Computed values

[vdW-DF2] V3PtS3Se5 [P3m1], on the lattice of Sn3PtS3Se5: net moment = 0.3 μB/atom
[r2SCAN] tetragonal MoCo4Al3 [P4/mmm]: lowest optical phonon at the zone centre (negative if imaginary) = 180.7 cm⁻¹
[r²SCAN+D3(BJ)] monoclinic MgZnGe2O6 [C2/c]: mean electron mass = 0.33 m_e
[evGW0@PBEsol] tetragonal potassium hexafluorotantalate(V) [P42/mcm], on the lattice of AgTaF6: calculated smallest direct gap = 11.65 eV